First-principles data

* surface obtained by adsorbing 5.0 HF per nm² on bare a-HfO₂, cell area 1.20 nm²: r²SCAN+rVV10 (remark: a rebuilt layer, which a real surface needn't reach; one patch of a glass that a learned potential made) mean Bader charge of added H bonded to 1 O 0.63 e, mean H-O bond length for added H bonded to 1 O 0.972 Å